formula & symmetry & case & functional & remark & result \\
\hline
orthorhombic rhodium monosilicide & Pnma, no. 62 & He bound to the Si vacancy, He next to 4 Rh, including the vacancy's formation, He taken from He gas, removed Si referred to the pure element & r²SCAN+rVV10 on rescaled r²SCAN geometries & not checked against measurements & energy of solution ΔE$_{sol}$ (ZPE not included) 4.49 eV; heat of solution with the ZPE correction calculated in r2SCAN 4.56 eV \\
tetragonal hafnium orthosilicate & I4$_{1}$/amd, no. 141 & defect pair of a lanthanum-on-hafnium substitution and a phosphorus-on-silicon substitution, charge -2, C1 symmetry & r2SCAN meta-GGA & - & average distance between the defect P atom and 3 neighboring O atoms 1.565 Å; net spin magnetic moment 0 μ_B \\